At the LDA level, the (0001) face of Cu3Si (tricopper silicide) (P63/mmc) (4.1 Å thick film) (remark: doubtful: it includes the strain energy of another functional's geometry) shows a surface formation energy of 1.49 J/m².